First-principles data

| compound | space group | case | method | remark | result |
|---|---|---|---|---|---|
| SiTe2 | Fdd2 | - | r²SCAN | - | atomic volume 39.6 Å^3/atom |
| monoclinic SbNS2F6 | C2/m | at 3 GPa | HSE06+D3(BJ) | - | minimum optical phonon frequency ω_min at the Γ point (imaginary modes negative) 69.46 1/cm |
| hexagonal V4AlSnC2 | P-6m2 | - | PET-MAD-S 1.6 (machine-learned potential) | - | VRH shear modulus G 107.6 GPa; E_Hill 260.7 GPa; elastic modulus C11 281.6 GPa; elastic modulus C12 72.07 GPa; elastic modulus C13 90.59 GPa; elastic modulus C33 289.8 GPa |
| trigonal CaVZnF6 | P312 | +2.4% biaxial strain in the (0001) plane | GGA-PBEsol | - | net magnetization 0.33 Bohr magnetons per atom |
| monoclinic Ag2ZnSiO4 | Pc | - | HSE06 | - | computed minimum vertical band gap 2.301 eV |
| cubic YAu2Tl | Fm-3m | - | LDA | without LO-TO splitting | highest-frequency Γ mode without LO–TO splitting 139 1/cm |
| Nb6TiPt | Pm-3 | - | GGA-PBEsol | without LO-TO splitting | highest-frequency Γ mode without LO–TO splitting 256 1/cm |
| tetragonal K2FeGeTe4 | I-42m | +1% uniaxial strain along [001] | HSE06 | - | net magnetization 0.50 Bohr magnetons per atom |